Simulation summary

1. Rb₂CdSe₂O₆ (space group R-3m), substitutional fluorine on the oxygen site (F_{O}): HSE06 transition level ε(+/0) measured from the VBM 2.61 eV, transition level ε(+/0) measured down from the CBM 2.84 eV, transition level ε(0/-) measured from the VBM 3.53 eV, transition level ε(0/-) measured down from the CBM 1.92 eV
2. Ge₂SiS₄ (space group P2₁/c), sulfur self-interstitial (Sᵢ): r²SCAN+rVV10 with HSE06 band edges (remark: further charges may be stable) transition level ε(2+/0) measured from the VBM 0.30 eV, transition level ε(2+/0) measured down from the CBM 2.74 eV, transition level ε(0/2-) measured from the VBM 1.96 eV, transition level ε(0/2-) measured down from the CBM 1.09 eV
3. SnMgAg₂S₄ (space group P-42m), vacant sulfur site (Va_{S}): DD-RSH-CAM transition level ε(2+/0) measured from the VBM 0.81 eV, transition level ε(2+/0) measured down from the CBM 1.34 eV
4. Zr₃Ba₄O₁₀ (space group I4/mmm), zirconium self-interstitial (Zrᵢ): DD-RSH-CAM (remark: further charges may be stable) transition level ε(4+/0) measured from the VBM 5.24 eV, transition level ε(4+/0) measured down from the CBM 0.67 eV, transition level ε(0/-) measured from the VBM 5.26 eV, transition level ε(0/-) measured down from the CBM 0.64 eV